A sheet of InGaSe2 (P63mc) (1 layer) was studied in HSE06@PBE (remark: doubtful), where its electron affinity equals 3.95 eV. The (11$\bar{2}$0) surface plane of ordered AlP$_{0.5}$Sb$_{0.5}$ (No. 160) (18.5 Å film) was studied in hybrid DFT (HSE06), where its electron affinity equals 4.22 eV. Within DFT-PBEsol, the (11$\bar{2}$0) surface plane of CaF$_2$HgI$_2$ (No. 166) (7.8 Å film) is found to have an electron affinity of 4.04 eV. Within DFT-PBE, the (100) surface plane of ordered Hf$_{0.5}$Zr$_{0.5}$O$_2$ (No. 59) (7.1 Å film) is found to have an electron affinity of 2.25 eV.